First-principles data

HSE06-D3(BJ)//r²SCAN+rVV10 with a CCSD(T) cluster correction predicts that the etch step (*O)3Si(NH2) + HF(g) + NH3(g) → (*O)2SiF(NH2) + *OH + NH3(g) (HF breaking the Si-O back bond, with NH3 as the proton's relay) on α-cristobalite SiO2(101) with 4.9 NH2 per nm² (1.63 nm² cell) (remark: not checked against measurements; the surface is metastable, as it has a lower form) has a co-adsorption energy of both molecules before reaction (negative if bound) of -1.08 eV, a reaction energy (from the separated reactants to the separated products) of 0.17 eV and a reaction energy (from the separated reactants to the adsorbed products, before desorption) of -0.14 eV.

RPBE//r²SCAN+rVV10 gives the etch step (*Si)(*SiH)2SiF + HF(g) + HF(g) → (*Si)(*SiH)SiF2 + *SiH2 + HF(g) (HF breaking the Si-Si chain bond, with a second HF as the proton's relay) on hydrogen-terminated silicon (110) with one Si-H bond per top-layer atom (in-plane cell area of 1.25 nm²) (remark: not checked against measurements) a co-adsorption energy of both molecules before reaction (negative if bound) of -0.30 eV, a reaction energy (from the separated reactants to the separated products) of 0.26 eV, a reaction energy (from the separated reactants to the adsorbed products, before desorption) of 0.14 eV and a desorption energy of the gaseous product of 0.11 eV.